DFT results

1. fluorinated m-ZrO2(-111) with 18.0 F/nm², reaction Zr* + 4 F* + 3 HI(g) → Zr vacancy + ZrFI3(g) + 3 HF(g) at a top Zr atom (originally bonded to 6 F; already out on the surface, 6.4 Å from its lattice site), with surface reconstruction, 1.33 nm² surface cell: r²SCAN+rVV10 (remark: this method missed its lab check on which materials etch; the surface has many rebuilt forms, and lower ones may exist; the surface is metastable, as it has a lower form) overall reaction energy per atom removed 3.41 eV